DFT results

| Crystal | Symmetry | Case | Method | Remark | Result |
|---|---|---|---|---|---|
| HfZrO4 | Pc | Sc on Hf's site next to a vacancy of O, an ordered alloy, in its lowest form at each charge | DD-r²SCAN | not checked against measurements | transition level above valence band (+1/0) 4.40 eV; pressure coefficient of the transition level's height above the valence band (+1/0) -5 meV/GPa; pressure coefficient of the transition level's depth below the conduction band (+1/0) 19 meV/GPa |
| polar Pca2₁ phase of Hf0.5Zr0.5O2 with 3.12 cat.% Ga and 3.12 cat.% P | - | σ = 0, single SQS configuration, Hf15Zr15GaPO64 | r²SCAN+rVV10 | - | effective coordination number of P 4.0; mean bond length of P 1.567 Å; effective coordination number of O 3.1; mean bond length of O 2.087 Å |
| bare Cu(100) | - | Si atom (in C6H16NSi; bonded to 2 H and N, and to 4 Cu of the surface) of reacted SiH3(NiPr2) (split into C6H16NSi (on Cu) and H (on Cu)), coverage 0.99 per nm² | r²SCAN+rVV10 | other products may be lower | shortest bond length Si-H 1.62 Å; longest bond length Si-H 1.65 Å; bond length Si-N 1.71 Å; shortest bond length Si-Cu (to the surface) 2.39 Å; longest bond length Si-Cu (to the surface) 2.43 Å; height above the adsorbate-free surface's top heavy atom 1.6 Å |
| PtAl2 (platinum dialuminide) | Fm-3m | vacancy-mediated migration of gold, Al-site substitutional–vacancy pair, vacancy also on the Al site | RPBE on r²SCAN geometries | the same calculation in r2SCAN missed its lab check; an upper bound | activation energy of diffusion at a fixed vacancy concentration 0.77 eV |
| amorphous Si40O70 (SiOₓ, x = 1.75) | - | reaction Si-O + H2 → Si-H + H-O of one molecule with one Si-O bond, at one 1.65 Å bond picked for a low transition state, with the attacked Si bonded to 3 O and 1 Si, and the leaving O to 2 Si at an angle of 135° to the bond, with the molecule beside it, before it reacts | r²SCAN+rVV10 | the glass is a bond-switching model | distance from the attacked Si to the leaving O 1.65 Å; distance from the attacked Si to the molecule's attacking H 3.57 Å; distance from the molecule's attacking H to the transferred H 0.75 Å; distance from the leaving O to the transferred H 2.74 Å |
| Ti2N (dititanium nitride) | P42/mnm | I_i migration, I at the maximum of the energy profile for [001] diffusion, with 6 Ti and 6 N as neighbors | r2SCAN | - | shortest I-Ti distance 2.41 Å; shortest I-N distance 2.70 Å; distance of I from the nearest ideal Ti site 1.78 Å; length of I's hop 1.51 Å |
| pristine Co(0001) | - | ordered monolayer of the sulfonic acid C6H6O3S (R-SO3H → RSO3* + ½ H2, R = phenyl), grafting density 4.76 molecules/nm², 2 per simulation cell | optB88-vdW on rev-vdW-DF2 geometries | not checked against measurements; noisy by about 0.05 eV | work function of the uncoated surface 5.23 eV |
| a regular As-As bond near the interface of Al2O3 on As-terminated GaAs(001) | - | 1.0 Å into the GaAs from interface 1, the upper As-terminated (001) face of GaAs against Al2O3, total charge 0, reaction: among the atoms of As-As + HF, a step that breaks As-H and forms As-H | r2SCAN | one path at one site in one model; not checked against measurements | reaction energy (final less initial state) 0.59 eV |
| a CuInP2S6-type monolayer of CuInP2Se6 | - | at -2% biaxial strain, in a form with the mobile ion in the middle plane, moved towards the other metal, on the polar form's lattice | r2SCAN | not checked against measurements | energy relative to the polar form 86.76 meV per 10-atom cell |
| W (tungsten) | Im-3m | randomly distributed substitutional Ag on W sites, defect-to-lattice-site ratio 6.0:100 | r²SCAN on PBEsol geometries | - | density of states at the Fermi level 0.44 states/(eV atom) |
| the reaction SiH2I2* → SiHI2* + H* on Si-terminated tetragonal WSi2(112) precovered with 6.4 Br per nm² | - | 1.24 nm² cell | r²SCAN+rVV10//rev-vdW-DF2 | the same calculation in rev-vdW-DF2 missed its lab check on clean surfaces' barriers; the layer has a lower arrangement that the search missed; the surface itself rearranges; the layer rearranges into a higher form than its reference, and a lower one may exist | energy of the transition state relative to the gas-phase reactant 1.36 eV |
| orthorhombic antipolar Hf0.5Zr0.5O2 (space group No. 61, Pbca) containing lutetium on 6.25% of its cation sites and charge-balancing oxygen vacancies on 1.56% of its O sites | - | +2% biaxial strain relative to the polar phase's (001) plane, lowest-energy orientation for this phase, one Hf15Zr15Lu2O63 SQS cell | r²SCAN+rVV10 | - | mean Bader charge of Lu 2.21 e; mean Bader charge of Hf 2.73 e; mean Bader charge of Zr 2.69 e; mean Bader charge of O -1.36 e |
| C | Fd-3m | Mn on C's site, charge 0, spin 1/2, about D2d symmetry, nucleus: C with 4 C at 1.53 to 1.55 Å, 3.92 Å from the atom with the most spin, mean of 8 alike | r²SCAN on HSE06 geometries | in a test radical the isotropic part was over 25% off the all-electron value | isotropic ¹³C hyperfine coupling a -1.46 MHz; axial ¹³C hyperfine coupling b (A∥ = a + 2b) -0.16 MHz |
| clean InAs(110) | - | band of the symmetric Si-C stretch of CH3 bonded to Si (one mode per cell) at the reacting site after the step SiMe3(NMe2) → SiMe3* + NMe2*, cell area 1.6 nm² | PBEsol | not checked against measurements; the product may have lower forms | infrared intensity (per cell, field normal to the surface) 3.4 km/mol |
| Al(C2H5)(acac)* → Al(C2H5)* + acac* step on the Al-terminated (10-11) facet of Ni2Al3 | - | acac: acetylacetonate | rev-vdW-DF2 | this method missed its lab check | activation barrier from the adsorbed reactant 1.26 eV |
| hydroxylated α-Al2O3(0001), with 15.3 bridging OH per nm² | - | band of the bend of OH bonded to two Al (the 2nd highest in wavenumber of 3 such; 5 modes per cell) at the reacting site after the step O-H* + (O)2MoF4* → (O)3MoF3* + HF (earlier: MoF6 binds at O-H and loses F as HF, then the grafted group loses F as HF to another O-H), 1.4 nm² cell | r²SCAN+rVV10 | not checked against measurements; the product may have lower forms | infrared intensity (per cell, field normal to the surface) 94 km/mol |
| bare, distorted (100) surface of cubic TaN | - | C atom (in C3H9Si; bonded to 3 H and Si; one of 3 alike) of reacted SiMe3(OMe) (split into C3H9Si (on N) and CH3O (on Ta)), surface concentration Γ = 0.65 nm⁻² | RPBE ΔSCF on r²SCAN+rVV10 geometries | not checked against measurements; the thin slab distorts; the surface is metastable, as it has a lower form; the slab is probably too thin, so it may be 0.4 eV off; other products may be lower | core-level C 1s binding-energy shift (relative to C bonded to 3 H and Si in gaseous SiMe3(OMe), after adding the adsorbate-free surface's work function) -1.54 eV |
| α-cristobalite SiO2(101) with a single-silanol surface concentration of 4.9 × 10¹⁴ cm⁻² | - | reaction O-SiHCl2* + H2O → O-SiCl2(OH)* + H2 (co-reactant's ligand exchange; following O-H* + SiHCl3 → O-SiHCl2* + HCl; the grafted Si is bonded to one O of the surface), 1.63 nm² supercell | r²SCAN+rVV10 | charges from the smooth valence density | Bader charge of the reacting Si atom at the transition state 3.04 e |
| wurtzite AlN | P63mc | Ge on Al's site next to Si on Al's site, charge +1, spin 1/2, about Cs symmetry | DD-PBE0 on HSE06 geometries | this charge is never the stable one | net spin on all the Al atoms 0.10 electrons; net spin on all the Ge atoms 0.31 electrons; net spin on all the N atoms 0.57 electrons; net spin on all the Si atoms 0.02 electrons |
| bare Ru(0001) surface | - | loss peak (mostly the C-H stretch of CH3 bonded to N; the 3rd highest in wavenumber of 3 such) in the infrared difference spectrum (after less before, reacting groups only, field normal to the surface, 20 cm-1 line width) of the step NMe2* → MeN=CH2* + H* (earlier: NMe2 is adsorbed alone), cell area 1.0 nm² | r²SCAN+rVV10 | such values missed their lab check in r2SCAN+rVV10; the product may have lower forms | harmonic wavenumber 2775 cm-1 |
| 180°-twisted (antiparallel) MgCl2 bilayer whose stacking slides from AbC AcB to AbC BaC | - | stacking order: bottom → top, anions: uppercase | LDA | not checked against measurements | 2D elastic constant C11 of one layer 43.3 N/m; 2D elastic constant C12 of one layer 10.0 N/m |
| low-k organosilicate glass (SiCOH) with a 1:3 CH3:Si ratio (Si30C10O55H30 supercell) | - | one HCl molecule, bottleneck of one cell, d(center–nearest atom) = 1.07 Å in the unperturbed host, guest–host d_min = 1.76 Å for H···O | r²SCAN+rVV10 | the glass is a bond-switching model; one of the path's saddles is unconfirmed, so the barrier may be too low; the top is approximate, as no saddle converged | length of the hop over the barrier 2.9 Å; largest net move of an atom of the glass in the hop over the barrier 1.9 Å; barrier of that single hop from its shallower side (at coarser settings) 0.01 eV; barrier of that single hop from its deeper side (at coarser settings) 0.54 eV |
| the reaction Ti(CH3)Cl3* → Ti(CH3)Cl2* + Cl* on Si-terminated C49-TiSi2(021) (axes a < c < b) | - | - | harmonic transition-state theory on optB88-vdW//rev-vdW-DF2 | the same calculation in rev-vdW-DF2 missed its lab check on barriers; an adsorbed state has a lower form, perhaps behind a barrier; DFT didn't follow the whole path | log10 of the forward rate constant in s⁻¹ (200 °C) 10.8; log10 of the forward rate constant in s⁻¹ (300 °C) 11.0; log10 of the forward rate constant in s⁻¹ (400 °C) 11.2 |
| HfO2 | Pca21 | interstitial O next to interstitial O, charge +1, spin 1/2, about C1 symmetry, nucleus: O with 1 O at 1.32 Å and 2 Hf at 2.15 to 2.18 Å, part of the defect and with the most spin | HSE06 | this charge is never the stable one; the electron may be partly the host's own | principal ¹⁷O hyperfine value (smallest in size) 45.3 MHz; principal ¹⁷O hyperfine value (middle in size) 47.5 MHz; principal ¹⁷O hyperfine value (largest in size) -238 MHz; core-polarization part of the isotropic ¹⁷O hyperfine coupling 79.7 MHz |
| O2 on EtCp-precovered Rh(211) (1.7 EtCp/nm²) | - | surface cell area 1.78 nm² | RPBE//rev-vdW-DF2 | the same calculation in rev-vdW-DF2 missed its lab check on clean surfaces; it may split as it lands | adsorption energy (negative if bound) -1.74 eV |
| H_i defect in amorphous In-Ga oxide, cation ratio In:Ga = 1:2 | - | realization no. 1 of the 180-atom cell, electron chemical potential at the CBM, atomic reference ½H2 | r2SCAN | a learned potential made the glass; the activation energy is too high, to judge by measurements | lowest formation energy plus long-range migration barrier (charge +1) 0.30 eV |
| aqueous [Te(HO2)(OH)3(H2O)] | - | square pyramidal, singlet, ligand bound by 1 O, protonated at O; ligand, in any protonation state: peroxide | B3LYP-D4/C-PCM with 12 explicit outer waters | - | mean bond length from Te to the ligand's O 2.213 Å; mean bond length from Te to hydroxide 1.997 Å; mean bond length from Te to water 2.704 Å; number of hydrogen bonds donated to the outer waters 6; number of hydrogen bonds accepted from the outer waters 4 |
| non-crystalline Ga-Zn oxide of metal composition Ga:Zn = 2:1 | - | Ga atom (with a share of the trapped electrons; neighbours O at 1.87, 1.89 and 1.97 Å; nearest metal Ga at 2.43 Å; 3.09 Å from the defect) at interstitial H (charge -1; as a hydroxyl; nearest metals Ga at 2.5 Å, Ga at 2.5 Å, Ga at 2.6 Å, Ga at 3.0 Å and Ga at 3.1 Å) | r2SCAN | such values missed their lab check; a learned potential made the glass; metals trap two of the electrons; includes a lasting rearrangement of the glass; the sign means little, as η is near 1 | quadrupole coupling C_Q of ⁷¹Ga 23.2 MHz; field-gradient asymmetry η 0.85 |
| Br-substituted anatase TiO2(001), with 5.5 O/nm² of the initially bare surface replaced by 2 Br per O | - | removal of one surface atom as TiBr4(g), 1.28 nm² surface cell | HSE06//r²SCAN+rVV10 | not checked against measurements; a rebuilt layer, which a real surface needn't reach; an upper bound; the starting surface has a lower form | removal energy (at the easiest site found, with any ligands taken from the surface) -0.37 eV |
| Ge (germanium) | Fd-3m | Zn replacing Ge at the 90° Lomer dislocation, Burgers vector 1/2⟨110⟩, line along ⟨110⟩, glide plane (001), core structure: 5/7 ring, one defect per 16.1 Å of line | r2SCAN | this method missed its lab check in Si; the clean dislocation would itself be charged; the crystal between the cell's cores is strongly sheared | binding energy to the dislocation (positive if they attract, charge -2) 0.96 eV |
| gas-phase dissociation Co(acac)(CO)⁻ → Co(CO) + acac⁻ | - | acac: acetylacetonato | ωB97M-V//ωB97X-D3(BJ) | not checked against measurements; the double hybrid and the other functionals disagree; spin-contaminated | dissociation energy at 0 K 2.38 eV |
| hexagonal 4H-SiC(11-20), initially bare, with H adsorbed at 18.6 per nm² | - | reaction 1/2 H2(g) → H(surface), 1.07 nm² surface cell | rev-vdW-DF2//r²SCAN+rVV10 | r2SCAN+rVV10 missed its lab check on metals; a rebuilt layer, which a real surface needn't reach | mean reaction energy (from zero up to this coverage) -0.94 eV; mean reaction energy (from 14.9 per nm² up to this coverage) 0.16 eV |